Simulation summary

Task: estimate the HSE result for Sc2Ni3Rh3B4 in Cmmm.
Answer: polycrystalline transverse sound velocity 4.121 km s⁻¹ and Θ$_D$ (elastic) 605.7 K

Task: estimate the DSH result for CdZn3Se2Te2 in R3m (+2.25% uniaxial strain along [11-20], other dimensions held).
Answer: calculated smallest valence-to-conduction band gap at the same k-point 1.148 eV

Q: What does PET-OMat-S+D3(BJ) (machine-learned potential) give for Bi$_2$S$_2$Se in Immm, #71?
A: The formation enthalpy is -0.37 eV/atom.

Task: estimate the PET-OMat-S (machine-learned potential) result for Ta$_5$V$_3$W$_2$Ru$_2$ in I4mm, #107.
Answer: bulk modulus B$_0$ 221 GPa

Q: What does rMS-RPBEl give for PdNiCuSi in I-4m2 (on the lattice of PdNiCuGa)?
A: The N(E) within ~0.2 eV of E$_F$ is 0.509 states/eV per atom, the Fermi-surface average of v$_F$ is 5.477 10⁵ m/s and the largest single-site spin moment (m$_{max}$) is 0.000 Bohr magnetons.

Q: What does r2SCAN+D3(BJ) give for HfPtS$_4$ in P$\bar{3}$m1, #164?
A: The calculated band-gap energy is 0.95 eV.

Task: estimate the PET-OMAD-S+D3(BJ) (machine-learned potential) result for MgHgZn2O4 in Pmm2.
Answer: polycrystalline shear modulus in the Voigt-Reuss-Hill approximation 23.95 GPa, polycrystalline Young's modulus (Hill) 67.61 GPa, Poisson's ratio (Hill) 0.412, longitudinal acoustic velocity (polycrystalline average) 4.827 km s⁻¹, polycrystalline transverse sound velocity 1.871 km s⁻¹ and Θ$_D$ (elastic) 270.4 K

Q: What does GLLB-SC give for Zr2TiPt3GeSi2 in Imm2?
A: The directionally averaged hole effective mass (harmonic mean) is 0.515 m_e.